First-principles data

1. magnesia (MgO) [#225], B-for-Mg substitution, charge 0, spin 1/2, about C3v symmetry, nucleus: Mg with 6 O at 1.96 to 2.13 Å, 4.7 Å from the atom with the most spin, mean of 3 alike: r2SCAN on HSE06 geometries (remark: the isotropic part lacks core polarization) ²⁵Mg isotropic hyperfine coupling constant -3.27 MHz, magnesium-25 anisotropic HFCC b defined by A∥ = a_iso + 2b -0.17 MHz
2. alpha-quartz silicon dioxide, complex of an interstitial F atom and a Mg-for-Si substitution, charge -2, spin 1/2, about C1 symmetry, nucleus: Mg with 4 O at 1.89 to 2.19 Å and 1 F at 2.09 Å, part of the defect, 2.19 Å from the atom with the most spin: PBEsol on HSE06 geometries (remark: the isotropic part lacks core polarization) ²⁵Mg isotropic hyperfine coupling constant 1.43 MHz, magnesium-25 anisotropic HFCC b defined by A∥ = a_iso + 2b -0.48 MHz